Simulation summary

Zr3Fe2Si3 (Cmcm), Sn substituting for Si (next to 2 Fe and 7 Zr), 1 in 18 by LDA (remark: doubtful: it includes the strain energy of another functional's geometry) => energy of substitution 1.24 eV
tungstenite (tungsten(IV) sulfide) (#194), Si_S center, substituted fraction x = 1/16 by BEEF-vdW => energy of substitution 3.72 eV
WZn₆ (#225), Mg_Zn center, substituted fraction x = 1/24 by PET-MAD-S 1.6 (machine-learned potential) => energy of substitution 0.25 eV
La6As3TeSe2 (P-1), Cl substituting for Se, 1 in 6 by LDA (remark: doubtful: it includes the strain energy of another functional's geometry) => energy of substitution 0.19 eV
VPd₂Cu (#69), Cr_V center, substituted fraction x = 1/8 by BEEF-vdW (remark: doubtful: it includes the strain energy of another functional's geometry) => energy of substitution 0.36 eV
AuSnSbTe₃ (#11), Cl_Te center (next to 3 Au, 1 Sb and 2 Sn), substituted fraction x = 1/12 by MACE-MPA-0 (machine-learned potential) => energy of substitution -1.04 eV
ordered InAs₀.₇₅Sb₀.₂₅ (#115), S_As center (site 2 of 2), substituted fraction x = 1/12 by HSE06 (remark: doubtful: it includes the strain energy of another functional's geometry) => energy of substitution 0.23 eV
Au3Cu (Pm-3m), Ge substituting for Cu, 1 in 8 by SCAN+rVV10 (remark: doubtful: it includes the strain energy of another functional's geometry) => energy of substitution 0.81 eV
Ni₃AgCu₂Sn₂ (#115), Zn_Ag center, substituted fraction x = 1/4 by r2SCAN => energy of substitution -0.36 eV
C40 chromium disilicide, Mn_Si center, substituted fraction x = 1/18 by PBEsol (remark: doubtful) => energy of substitution 1.33 eV
Mg₂Zn₃Se₂Te₃ (#8), Cu_Zn center (site 1 of 3), substituted fraction x = 1/9 by PBEsol+D3(BJ) (remark: doubtful: it includes the strain energy of another functional's geometry) => energy of substitution 1.09 eV
MnN (manganese mononitride) (#139), As_Mn center, substituted fraction x = 1/16 by MS-B86bl (remark: doubtful: it includes the strain energy of another functional's geometry) => energy of substitution 3.57 eV
Ba₂MgAu₄Ge₃ (#21), In_Ge center (5-fold site), substituted fraction x = 1/9 by HSE06 (remark: doubtful: it includes the strain energy of another functional's geometry) => energy of substitution -0.16 eV
Ca₂RuAg₃O₆ (#12), Hg_Ag center (3-fold site), substituted fraction x = 1/9 by GAM (remark: not the ground state; doubtful: it includes the strain energy of another functional's geometry) => energy of substitution 0.25 eV
CoPtF₆ (#148), Cr_Co center, substituted fraction x = 1/4 by r²SCAN+rVV10 => energy of substitution -2.14 eV
InBiTe2 (R3m), Cd substituting for In, 1 in 7 by rMS-RPBEl (remark: doubtful: it includes the strain energy of another functional's geometry) => energy of substitution 0.43 eV
AgHg₂BSe₄ (#82), Bi_Hg center (site 1 of 2), substituted fraction x = 1/8 by LDA (remark: doubtful: it includes the strain energy of another functional's geometry) => energy of substitution 1.22 eV
ilmenite-type CuVO₃ (#148), Rh_Cu center, substituted fraction x = 1/8 by PBEsol => energy of substitution 1.27 eV
Ti5VN3 (Cmmm), O substituting for N (site 4 of 4), 1 in 12 by PBEsol => energy of substitution -1.41 eV
Rh3Bi2S2 (I213), Se substituting for S, 1 in 8 by MS-PBEl (remark: doubtful: it includes the strain energy of another functional's geometry) => energy of substitution 0.05 eV
GaAlB₂As₄ (#38), Hg_Ga center, substituted fraction x = 1/4 by HSE06 (remark: doubtful: it includes the strain energy of another functional's geometry) => energy of substitution 1.83 eV
Ga₂AlN₂As (#156), Si_Al center (3-fold site), substituted fraction x = 1/6 by PET-MAD-S 1.6 (machine-learned potential) => energy of substitution 2.63 eV
Bi₂CuO₄ (bismuth cuprate) (#139), In_Cu center, substituted fraction x = 1/5 by BEEF-vdW (remark: doubtful: it includes the strain energy of another functional's geometry) => energy of substitution -1.06 eV
SrO₆Br₂ (#9), S_O center (site 6 of 6), substituted fraction x = 1/24 by PBEsol => energy of substitution 1.96 eV
Hf₃Rh₂PdGaAl₂ (#8), Mn_Rh center, substituted fraction x = 1/6 by HSE06 (remark: doubtful: the run may have ended in a false, metastable or unconverged electronic or spin state) => energy of substitution 3.91 eV
Y₈PtGe₃Te₄ (#166), Lu_Y center (next to 3 Ge and 3 Te), substituted fraction x = 1/16 by PET-OMAD-S (machine-learned potential) => energy of substitution 0.64 eV
Zr₂Ti₃VC₆ (#123), Ta_Ti center (site 2 of 2), substituted fraction x = 1/12 by r²SCAN+SOC (remark: doubtful: it includes the strain energy of another functional's geometry) => energy of substitution -0.08 eV
ordered Sn₀.₂Ge₀.₂Si₀.₆ (#166), Bi_Sn center, substituted fraction x = 1/6 by r2SCAN => energy of substitution 1.23 eV
Sc₄GeTe₃ (#65), In_Ge center, substituted fraction x = 1/4 by HSE06 => energy of substitution 1.64 eV
A15 trivanadium silicide, Ru_V center, substituted fraction x = 1/24 by optB88-vdW (remark: doubtful: it includes the strain energy of another functional's geometry) => energy of substitution -0.94 eV
Nb2AsP (Pc), Ti substituting for Nb (next to 1 As and 5 P), 1 in 16 by PET-OMat-S (machine-learned potential) => energy of substitution -0.23 eV
Ta4VMoC4 (P-1), Zr substituting for Ta (site 2 of 2), 1 in 12 by BLYP (remark: doubtful: it includes the strain energy of another functional's geometry) => energy of substitution -0.23 eV